{"formula": "Zr3Ti2Ga3", "sg": "P63/mcm, #193", "xc": "r2SCAN", "one-dimensional r.m.s. amplitude of vibration of zirconium atoms at 0 K [Å]": 0.037, "one-dimensional r.m.s. amplitude of vibration of titanium atoms at 0 K [Å]": 0.044, "one-dimensional r.m.s. amplitude of vibration of gallium atoms at 0 K [Å]": 0.041}
{"formula": "LiHoO2", "sg": "P21/c, #14", "case": "T = 600 K", "xc": "r2SCAN", "third-order force as a percentage of the second-order force for classical thermal displacements": 23, "four-phonon percentage of the total scattering rate of heat-carrying phonons": 9, "coherences' conductivity κC as a percentage of total lattice thermal conductivity": 18}